## alpha-quartz-type BeF<sub>2</sub>
PBE0@PBE results
calculated band gap E<sub>g</sub>: 11.7 eV

## NbWSi4, (010) film, about 12 Å thick ({001} on the underlying tetragonal axes), with Ge for the outermost Si
DFT (PBE) results
mean nearest-neighbour (NN) spacing: 2.623 Å
vertical height h between the lowest and highest atoms: 11.08 Å
distance from a substituted site to the nearest host atom in the film: 2.619 Å

## ZnSiP2 (P3m1)
PBE+D3(BJ) results
remark: doubtful: it includes the strain energy of another functional's geometry
ΔH<sub>f</sub>: -0.2 eV/atom
experiment: ZnSiP2 (I-42d): formation enthalpy -123.9 kJ/mol

## SiC (Pmma), (100) surface plane, 9.0 Å thick film
DFT (PBEsol) results
surface formation energy: 1.7 J/m2
experiment: SiC (phase not stated): mean surface energy 2.8 J/m² (ceramic)